Calculated properties

PbZnCoF6 (P-31c)
functional: r2SCAN+U
number of electrons in occupied 6s states per Pb atom: 1.9
VBM-referenced center of mass of the occupied Pb 6s partial DOS: -5.27 eV
number of electrons in occupied 6p states per Pb atom: 0.6
VBM-referenced center of mass of the occupied Pb 6p partial DOS: -4.45 eV
number of electrons in occupied 3d states per Zn atom: 10
VBM-referenced center of mass of the occupied Zn 3d partial DOS: -4.21 eV

Sc3InCN (P-3m1)
functional: r2SCAN
number of electrons in occupied 2p states per C atom: 3.4
occupied C 2p band center relative to the Fermi level: -1.33 eV
number of electrons in occupied 2p states per N atom: 4.3
occupied N 2p band center relative to the Fermi level: -3.97 eV